{"formula": "model 2 of the a-SiO₂/a-InGaZnO₄ interface with a nearby oxygen vacancy", "case": "3.2 Å from interface 1 in a-InGaZnO₄, coordinated by 2 Ga and 1 Zn", "xc": "TASK", "remark": "one site in one model; shallow levels aren't counted; a nearby site is lower; a lower state of another sort isn't counted; a lower structure may be missing", "q(E_F = E_VBM), a-InGaZnO₄ [e]": 2, "defect charge state with the Fermi level at the conduction band edge of amorphous InGaZnO₄ [e]": 0.00}